Calculated properties

* PtAgF6 (No. 163), O replacing F, O doping level: 8.33%: MS-B86bl electronic DOS in a window of about ±0.4 eV centered on the Fermi energy 0.596 states/eV per atom
* SrAs (No. 187): GGA-PBEsol electronic DOS in a window of about ±0.4 eV centered on the Fermi energy 0.130 states/eV per atom
* NbMoAg2Al4 (No. 25), neutral antisite Mo on the Al sublattice (site 4 of 4), supercell size: 32 atoms: HSE electronic DOS in a window of about ±0.4 eV centered on the Fermi energy 0.486 states/eV per atom
* Cu2NiAsS4 (No. 121), Mg replacing Ni, 1 in every 4 substituted: GGA-PBEsol electronic DOS in a window of about ±0.4 eV centered on the Fermi energy 0.459 states/eV per atom
* Ag12Zn3Ga (No. 123), neutral Ag vacancy (site 3 of 5), supercell size: 32 atoms: HSE electronic DOS in a window of about ±0.4 eV centered on the Fermi energy 0.239 states/eV per atom
* Ag5SnSe6 (No. 12), neutral antisite Se on the Ag sublattice (site 3 of 3), supercell size: 36 atoms: r²SCAN electronic DOS in a window of about ±0.4 eV centered on the Fermi energy 0.388 states/eV per atom
* Sc3Pd2In4 (No. 174): LAK electronic DOS in a window of about ±0.4 eV centered on the Fermi energy 0.366 states/eV per atom
* Mg6AuBi2 (No. 189), neutral antisite Bi on the Mg sublattice (10-fold site), supercell size: 27 atoms: rMS-RPBEl electronic DOS in a window of about ±0.4 eV centered on the Fermi energy 0.293 states/eV per atom
* Ti2V2AlN3 (No. 194): r2SCAN+D3(BJ)-ATM electronic DOS in a window of about ±0.4 eV centered on the Fermi energy 0.529 states/eV per atom
* PdCu3 (No. 194): rev-vdW-DF2 electronic DOS in a window of about ±0.4 eV centered on the Fermi energy 0.356 states/eV per atom
* Pd3Ag5 (No. 65), neutral antisite Pd on the Ag sublattice (site 3 of 3), supercell size: 32 atoms: EV93 electronic DOS in a window of about ±0.4 eV centered on the Fermi energy 0.442 states/eV per atom
* Mn (No. 63), neutral B interstitial defect, supercell size: 24 atoms: GGA-PBEsol electronic DOS in a window of about ±0.4 eV centered on the Fermi energy 1.217 states/eV per atom